When the (110) facet of cubic SnRuVTi in F$\bar{4}$3m, cubic (6.7 Å thick film) is calculated with r2SCAN+D3(BJ), the E$_{vac}$ − E$_F$ is 4.32 eV. When a (010) surface slab of Zn$_5$Ni$_2$La (around 7 Å in thickness, indices relative to the ordered structure's axes, outermost Zn exchanged for Cd) is calculated with optB88-vdW, the E$_{vac}$ − E$_F$ is 3.87 eV. We ran HSE12+SOC on the (110) facet of tetragonal NbTi$_2$CN$_2$ in I4mm, tetragonal (8.6 Å thick film) and found that its E$_{vac}$ − E$_F$ is 2.92 eV. We ran PBEsol on the (100) facet of tetragonal ZnNi$_2$Co in I4/mmm, tetragonal (3.5 Å thick film) and found that its E$_{vac}$ − E$_F$ is 4.69 eV. We ran HSE03 on the (100) facet of orthorhombic WRuO$_5$ in Pmma, orthorhombic (7.7 Å thick film) and found that its E$_{vac}$ − E$_F$ is 4.57 eV. We ran HSE06 on a (0001) film of Fe (about 8 Å thick, with Ni for the outermost Fe) (remark: doubtful) and found that its E$_{vac}$ − E$_F$ is 4.35 eV. We ran r2SCAN on the (100) facet of tetragonal Ga$_2$Sc$_2$La in I4/mmm, tetragonal (6.6 Å thick film) and found that its E$_{vac}$ − E$_F$ is 3.20 eV. When the (001) facet of orthorhombic InZn$_2$La in Pmma, orthorhombic (15.3 Å thick film) is calculated with r2SCAN, the E$_{vac}$ − E$_F$ is 3.49 eV. When a sheet of WReS3Se in Cm (2 layers) is calculated with rVV10 (remark: doubtful), the E$_{vac}$ − E$_F$ is 4.24 eV. We ran vdW-DF on the (110) facet of tetragonal Zn$_2$Sr$_3$Ba in P4mm, tetragonal (8.3 Å thick film) and found that its E$_{vac}$ − E$_F$ is 1.17 eV. We ran OFR2 on the (100) facet of monoclinic In$_4$PdSr in P2$_1$/m, monoclinic (8.8 Å thick film) and found that its E$_{vac}$ − E$_F$ is 3.29 eV. We ran PBEsol on the (100) facet of tetragonal Sn$_2$Cu$_2$Sm in P4/nmm, tetragonal (6.6 Å thick film) and found that its E$_{vac}$ − E$_F$ is 3.77 eV. When a (001) film of Y3AlSe2 (about 13 Å thick (on the ordered crystal's own axes), with Sc for the outermost Y) is calculated with PBEsol, the E$_{vac}$ − E$_F$ is 3.33 eV. When the (100) facet of tetragonal Al$_2$Pt$_2$Ba in P4/nmm, tetragonal (8.9 Å thick film) is calculated with rev-vdW-DF2, the E$_{vac}$ − E$_F$ is 3.51 eV. When the (110) facet of tetragonal HfY$_4$N$_5$ in I4/m, tetragonal (21.3 Å thick film) is calculated with r2SCAN, the E$_{vac}$ − E$_F$ is 1.83 eV. We ran r2SCAN+rVV10 on the (001) facet of cubic NiSb$_2$ (nickel diantimonide) in Pa$\bar{3}$, cubic (9.3 Å thick film) and found that its E$_{vac}$ − E$_F$ is 4.36 eV. When the (11$\bar{2}$0) facet of rhombohedral CuNiCo$_2$ in R3m, rhombohedral (3.7 Å thick film) is calculated with PBEsol, the E$_{vac}$ − E$_F$ is 4.51 eV. We ran PBEsol on the (11-20) surface of ZnMoF6 in R-3 (13.0 Å film) and found that its E$_{vac}$ − E$_F$ is 5.59 eV. When the (110) facet of tetragonal ZnRu$_2$Cr in P4/mmm, tetragonal (8.1 Å thick film) is calculated with MVS, the E$_{vac}$ − E$_F$ is 4.83 eV. We ran TASK on a sheet of Hf3VSe6Te2 in Pm (2 layers) and found that its E$_{vac}$ − E$_F$ is 5.70 eV. We ran r2SCAN on Hf at the Zr position (Hf$_{\mathrm{Zr}}$) (next to 6 Te) in a sheet of Zr$_2$SeTe$_3$ (substitution level 1/12) and found that its E$_{vac}$ − E$_F$ is 5.00 eV. We ran r2SCAN+D3(BJ)+SOC on the (100) facet of tetragonal CuPtRhNb in I$\bar{4}$m2, tetragonal (5.9 Å thick film) and found that its E$_{vac}$ − E$_F$ is 4.65 eV. When the (101) surface of Mg4FeRh5 in P4/mmm (6.0 Å film) is calculated with HSE06 (remark: doubtful), the E$_{vac}$ − E$_F$ is 3.56 eV. When the (100) facet of triclinic In$_2$Ag$_{13}$ in P$\bar{1}$, triclinic (9.9 Å thick film) is calculated with TM, the E$_{vac}$ − E$_F$ is 4.27 eV. We ran r2SCAN on the (0001) facet of rhombohedral Sn$_4$AuPd$_2$ in R$\bar{3}$m, rhombohedral (9.2 Å thick film) and found that its E$_{vac}$ − E$_F$ is 4.15 eV. When the (10$\bar{1}$0) facet of hexagonal Pd$_6$Ge$_2$As in P$\bar{6}$2m, hexagonal (5.9 Å thick film) is calculated with rMS-RPBEl, the E$_{vac}$ − E$_F$ is 4.40 eV. We ran r2SCAN on the (110) facet of orthorhombic NiPt$_2$Co in Pmm2, orthorhombic (8.6 Å thick film) and found that its E$_{vac}$ − E$_F$ is 5.20 eV. We ran PBEsol on the (100) surface of UAsS in P4/nmm (5.7 Å film) and found that its E$_{vac}$ − E$_F$ is 3.70 eV. We ran HSE06 on the (001) facet of tetragonal TaHf$_4$N$_4$ in I4/m, tetragonal (4.5 Å thick film) and found that its E$_{vac}$ − E$_F$ is 2.84 eV. We ran HSE12s on the (100) surface of Au3Cu in I4/mmm (9.9 Å film) and found that its E$_{vac}$ − E$_F$ is 4.78 eV. When the (001) surface of MnCo4Ge6 in I-42m (8.5 Å film) is calculated with PBEsol, the E$_{vac}$ − E$_F$ is 4.97 eV. We ran LDA on a two-dimensional structure of triclinic Be$_2$H$_3$BO$_5$ in P1, triclinic (3-layer stack) (remark: doubtful) and found that its E$_{vac}$ − E$_F$ is 2.81 eV.